Simulation summary

With DFT-LDA, we obtain for Ba2SrMg2As4 [C2/m, No. 12] (remark: doubtful: it includes the strain energy of another functional's geometry) an E_mix (ref. Ba3Mg2As4 and Sr3Mg2As4, both C2/m) of -12.00 meV atom⁻¹.